Simulation summary

Si4Ge3C (Pm) by DFT-PBE → mean separation ⟨d⟩ between germanium and its 4 closest neighbors 2.358 Å, mean separation ⟨d⟩ between carbon and its 4 closest neighbors 2.112 Å